First-principles data

Sc$_{2}$MnNiO$_{6}$ (010) surface in P2$_{1}$/c, no. 14, 5.3 Å slab by DFT (PBEsol) (remark: not the ground state) -> ionization potential 5.14 eV
RuCo$_{3}$ in P$\bar{6}$m2, no. 187 by DFT (PBEsol) -> mean density of states in a window of roughly ±0.2 eV centred on E$_{F}$ 1.024 states/eV per atom, average electron speed at the Fermi level 3.362 10⁵ m/s, spin polarization ratio near the Fermi energy -18.65 %, maximum spin magnetic moment on a single atom 1.659 μ_B
TaMoS$_{4}$ in R3m, no. 160, neutral vacancy on the S sublattice (site 4 of 4), periodic cell with 24 atoms by r²SCAN+D3(BJ)-ATM+SOC -> mean density of states in a window of roughly ±0.4 eV centred on E$_{F}$ 0.404 states/eV per atom
ordered PbS$_{0.6}$Se$_{0.2}$Te$_{0.2}$ in Imm2, no. 44 by DFT (PBEsol) -> formation energy per atom -0.49 eV per atom
ordered HfTa$_{0.5}$Nb$_{0.5}$Ge (100) surface in Immm, no. 71, 7.6 Å slab by r²SCAN+SOC -> electron work function 4.12 eV
Sr$_{2}$PbB$_{3}$P$_{3}$O$_{15}$ in C2, no. 5 by DFT (PBEsol) -> V/N 11.7 A^3/atom
Hf5S8Se2 in P3m1 by r²SCAN+D3(BJ) -> lattice parameter along the a axis 3.653 angstrom, unit-cell edge length c 29.74 angstrom
YFe$_{2}$GeP in I4mm, no. 107 by DFT (PBEsol) -> mean density of states in a window of roughly ±0.4 eV centred on E$_{F}$ 0.683 states/eV per atom
MgAgBi in F$\bar{4}$3m, no. 216 by hybrid DFT (HSE06) -> mean density of states in a window of roughly ±0.2 eV centred on E$_{F}$ 0.170 states/eV per atom, average electron speed at the Fermi level 8.833 10⁵ m/s
Ti$_{12}$PtIn$_{3}$ in P4/mmm, no. 123, neutral vacancy on the In sublattice (site 2 of 2), periodic cell with 32 atoms by DFT-LDA -> mean density of states in a window of roughly ±0.4 eV centred on E$_{F}$ 1.552 states/eV per atom
MgPb$_{2}$Se$_{3}$ in P$\bar{3}$m1, no. 164, S on the Se site (site 3 of 4), 1-in-18 replacement by SevenNet-l3i5 (machine-learned potential) -> substitutional energy 0.03 eV
RuN2 in Pnnm, Bi substituting for Ru, 1 in 8 by hybrid DFT (HSE06) (remark: doubtful: it includes the strain energy of another functional's geometry) -> substitutional energy 3.31 eV